Formula & Method & Remark & Result \\
\hline
InP/Cd0.125Mg0.875Se on InP(110) & HSE06 + spin-orbit coupling & - & valence-band edge of InP above that of Cd0.125Mg0.875Se 1.166 eV; calculated bandgap of InP 1.384 eV; calculated bandgap of Cd0.125Mg0.875Se 3.155 eV \\
β-In0.5Al1.5O3/β-Ga2O3 heterojunction on a (−201) β-In0.5Al1.5O3 substrate & a dielectric-dependent hybrid + spin-orbit coupling & this method failed a lab check: barrier for holes & valence-band edge of β-In0.5Al1.5O3 above that of β-Ga2O3 -0.071 eV \\
InP/CdS0.9375Te0.0625 on InP(110) & HSE06 + spin-orbit coupling & - & valence-band edge of InP above that of CdS0.9375Te0.0625 0.601 eV; calculated bandgap of InP 1.384 eV; calculated bandgap of CdS0.9375Te0.0625 1.797 eV \\
KNbO3/CaHf0.25Ti0.75O3 on SrTiO3(001) & a dielectric-dependent hybrid + spin-orbit coupling & - & valence-band edge of KNbO3 above that of CaHf0.25Ti0.75O3 0.016 eV; calculated bandgap of KNbO3 2.983 eV; calculated bandgap of CaHf0.25Ti0.75O3 4.043 eV \\